Compound, Case, Functional, Remark, Result
atomic H adsorbed on Si-terminated NbSi2(10-12) precovered with 11.7 O per nm², 1.53 nm² cell, rev-vdW-DF2, the surface itself rearranges; the layer has a lower arrangement that the search missed; may include a further rebuilding of the surface, nearest surface Si distance from adsorbate H 1.64 angstrom; nearest surface Nb distance from adsorbate H 1.93 angstrom
H* on Si-terminated tetragonal WSi2(112) pre-covered with 7.2 H nm⁻², periodic surface cell of 1.24 square nanometres, rev-vdW-DF2, "the layer rearranges into a higher form than its reference, and a lower one may exist", nearest surface Si distance from adsorbate H 1.50 angstrom